Simulation summary

Ag$_2$AlGaSe$_8$Zn$_4$ in #38
functional: HSE06
E$_{form}$: -0.77 eV atom⁻¹